Relaxed structures from a DFT study of 4H-SiC (P63mc) with Zn on 6.25% of the Si sites (3.0×10²¹ cm⁻³); periodic array of neutral dopants, site beside 4 C (hexagonal), at the undoped r2SCAN lattice

They can include metastable forms, forms that only their symmetry keeps from distorting, and reference structures, such as a clean host or a free molecule. Many lattices were held, and may come from another functional.

A doped cell (ZnSi15C16, net moment 0.6 μB), relaxed in r2SCAN on the undoped crystal's lattice:
{"group": "P3m1", "cell": {"a": 6.156, "c": 10.077}, "sites": [["C", "1a", 0, 0, 0.2024], ["C", "1a", 0, 0, 0.6877], ["C", "1b", "1/3", "2/3", 0.9371], ["C", "1c", "2/3", "1/3", 0.4378], ["C", "3d", 0.0005, 0.5002, 0.1882], ["C", "3d", 0.0012, 0.5006, 0.6853], ["C", "3d", 0.1675, 0.335, 0.4394], ["C", "3d", 0.3569, 0.1784, 0.9319], ["Si", "1a", 0, 0, 0.4989], ["Si", "1b", "1/3", "2/3", 0.7484], ["Si", "1c", "2/3", "1/3", 0.25], ["Si", "3d", 0.0008, 0.5004, 0.4993], ["Si", "3d", 0.0028, 0.5014, 0.002], ["Si", "3d", 0.1661, 0.3323, 0.2519], ["Si", "3d", 0.3363, 0.1681, 0.7479], ["Zn", "1a", 0, 0, 0.0065]]}

A doped cell (ZnSi15C16, net moment 0.4 μB), relaxed in r2SCAN on the undoped crystal's lattice:
{"group": "P3m1", "cell": {"a": 6.156, "c": 10.077}, "sites": [["C", "1a", 0, 0, 0.1876], ["C", "1a", 0, 0, 0.6874], ["C", "1b", "1/3", "2/3", 0.9331], ["C", "1c", "2/3", "1/3", 0.4509], ["C", "3d", 0.0013, 0.5007, 0.6886], ["C", "3d", 0.0242, 0.5121, 0.1806], ["C", "3d", 0.1668, 0.3335, 0.4389], ["C", "3d", 0.3327, 0.1663, 0.9377], ["Si", "1a", 0, 0, 0.5004], ["Si", "1a", 0, 0, 0.9999], ["Si", "1b", "1/3", "2/3", 0.7486], ["Si", "3d", 0.0021, 0.5011, 0.9972], ["Si", "3d", 0.1655, 0.3309, 0.2524], ["Si", "3d", 0.3333, 0.1666, 0.7495], ["Si", "3d", 0.501, 0.002, 0.5015], ["Zn", "1c", "2/3", "1/3", 0.2556]]}
